Simulation summary

## amorphous In-Ga-Zn oxide (In:Ga:Zn = 1:2:1), O atom (bonded to 2 In and 2 Zn; 3.00 Å from the defect) at interstitial H (charge -1; as a hydroxyl; nearest metals Zn at 2.3 Å, Ga at 2.4 Å, Zn at 2.9 Å, In at 2.9 Å and Ga at 3.0 Å)
r²SCAN results
remark: not checked against measurements; a learned potential made the glass; metals trap two of the electrons, and in HSE06 such forms are almost never as stable as charge +1; includes a lasting rearrangement of the glass; without the cell's charged background, about 0.2 eV higher per unit of positive charge; with the core hole its sign may differ
initial-state O 1s binding-energy shift (relative to its element's mean in the defect-free film): 0.03 eV
initial-state O 1s binding-energy shift (relative to the same atom without the defect): -0.01 eV

## amorphous ternary oxide containing indium and zinc in a mole ratio of 5 to 1, O atom (bonded to 3 In; 3.70 Å from the defect) at an O vacancy (charge 0; the missing O was bonded to 3 In and 1 Zn; nearest metals In at 1.8 Å, Zn at 2.4 Å, In at 2.6 Å, In at 2.7 Å and In at 3.0 Å)
r²SCAN results
remark: not checked against measurements; a learned potential made the glass; it may ionize in a larger cell; with the core hole its sign may differ
initial-state O 1s binding-energy shift (relative to its element's mean in the defect-free film): -0.01 eV
initial-state O 1s binding-energy shift (relative to the same atom without the defect): -0.17 eV

## non-crystalline InGaZnO4, O atom (bonded to 2 In and 2 Ga; 2.59 Å from the defect) at an O vacancy holding two H (charge 0; as two H on metals; the missing O was bonded to 3 In and 1 Zn; nearest metals Zn at 1.9 Å, In at 2.2 Å, In at 2.2 Å, In at 2.3 Å and Zn at 3.0 Å)
r²SCAN results
remark: not checked against measurements; a learned potential made the glass; with the core hole its sign may differ
initial-state O 1s binding-energy shift (relative to its element's mean in the defect-free film): -0.48 eV
initial-state O 1s binding-energy shift (relative to the same atom without the defect): -0.12 eV

## amorphous In-Zn oxide (In:Zn = 1:5), O atom (bonded to 4 Zn; 3.58 Å from the defect) at an O vacancy (charge 0; the missing O was bonded to 1 In and 3 Zn; nearest metals Zn at 1.6 Å, Zn at 1.7 Å, In at 2.2 Å, Zn at 2.6 Å and Zn at 3.1 Å)
r²SCAN results
remark: not checked against measurements; a learned potential made the glass; with the core hole its sign may differ
initial-state O 1s binding-energy shift (relative to its element's mean in the defect-free film): 0.16 eV
initial-state O 1s binding-energy shift (relative to the same atom without the defect): 0.15 eV